Calculated properties

Pb4C2SnGe [P3m1], 2 + 2 superlattice by GGA-PBE => heat of formation 0.90 eV per atom
SnSiGe2 [P3m1] by PET-OMAD-S (machine-learned potential) => heat of formation 0.08 eV per atom
ordered ThNBr₀.₅Cl₀.₅ [P2₁/m, No. 11], (2+2) SL by GGA-PBEsol => heat of formation -2.15 eV per atom
La₂Y₂SbBi₃ [P4/mmm, No. 123], (1+1) SL by GGA-PBE => heat of formation -1.02 eV per atom
Ga₂AlAs₃ [P3m1, No. 156] by PET-OMat-S (machine-learned potential) => heat of formation -0.38 eV per atom
TaNbCN [P3m1, No. 156], (2+2) SL by MACE-MPA-0 (machine-learned potential) => heat of formation -0.62 eV per atom
Fe4CoCuNi2 [P4/mmm], 1 + 1 superlattice by GGA-PBE => heat of formation 0.02 eV per atom
ordered TaZrSi₁.₅Ge₀.₅ [Pm, No. 6] by DFT-LDA (remark: doubtful: it includes the strain energy of another functional's geometry) => heat of formation -0.44 eV per atom
ordered Sn₀.₅Ge₀.₅S₀.₂₅Se₀.₇₅ [Pm, No. 6], (4+4) SL by rev-vdW-DF2 => heat of formation -0.38 eV per atom
ZrClF [P6₃/mmc, No. 194] by DFT-LDA => heat of formation -2.08 eV per atom
TaWMo2P4 [Pmm2] by SevenNet-l3i5 (machine-learned potential) => heat of formation -0.75 eV per atom
CaMg₂Bi₂ [P3̄m1, No. 164] by GGA-PBE => heat of formation -0.56 eV per atom
BaPbHf₂O₆ [P4/mmm, No. 123] by vdW-DF-cx (remark: doubtful: it includes the strain energy of another functional's geometry) => heat of formation -3.20 eV per atom
HfZrCN [P6̄m2, No. 187], (2+2) SL by PET-MAD-S 1.6 (machine-learned potential) => heat of formation -1.42 eV per atom
ScNbRu₂ [Fm3̄m, No. 225] by GGA-PBEsol => heat of formation -0.52 eV per atom
Fe₂PtB₃ [Cmcm, No. 63] by GGA-PBE (remark: not the ground state) => heat of formation -0.16 eV per atom
Ta₃Nb₃As₂P₄ [Pmm2, No. 25], (2+2) SL by SevenNet-0 (machine-learned potential) => heat of formation -0.79 eV per atom
GaNiZn2Sb2 [P-4m2], 2 + 2 superlattice by MACE-MPA-0 (machine-learned potential) => heat of formation -0.04 eV per atom
Ba2Sr2TeSe3 [P4mm], 2 + 2 superlattice by PET-OMat-S (machine-learned potential) => heat of formation -1.94 eV per atom
AgAuNi₂Pd₂Sn₂ [P3m1, No. 156], (1+1) SL by DFT-LDA (remark: doubtful: it includes the strain energy of another functional's geometry) => heat of formation -0.01 eV per atom
ScInO₃ [P3m1, No. 156], (1+1) SL by GGA-PBEsol => heat of formation -2.54 eV per atom
VTe2, sheet by DFT-LDA => heat of formation -0.24 eV per atom
Sc2TaVAl2As2 [Pm], 2 + 2 superlattice by optB86b-vdW (remark: doubtful: it includes the strain energy of another functional's geometry) => heat of formation -0.43 eV per atom
Ga₂CO [R3m, No. 160] by MACE-MPA-0 (machine-learned potential) => heat of formation -0.53 eV per atom